DFT results

| Crystal | Symmetry | System | Theory | Result |
|---|---|---|---|---|
| Ti4Zr | I4/m | (100) surface, 13.1 Å slab | HSEsol | density of states within about 0.2 eV of the Fermi level 0.866 states/eV per atom |
| Cu2Ni | P-3m1 | (0001) surface, 18.4 Å slab | DFT-PBEsol | density of states within about 0.2 eV of the Fermi level 0.609 states/eV per atom |
| Al2GaV5 | - | (100)-oriented film, thickness ≈ 9 Å, indexed as {110} in the underlying tetragonal cell | DFT (LDA) | density of states within about 0.2 eV of the Fermi level 0.897 states/eV per atom |
| IrFe5 | Cmmm | - | v2-sregTM | density of states within about 0.2 eV of the Fermi level 0.637 states/eV per atom; spin polarisation near the Fermi level 20.48 %; largest spin moment on one atom 2.690 μB |